Compound; Space group; Case; Theory; Remark; ΔHf [eV atom⁻¹]
Be8Cu2MgCd; P-4m2; 1/1 superlattice; SCAN; doubtful: it includes the strain energy of another functional's geometry; 0.0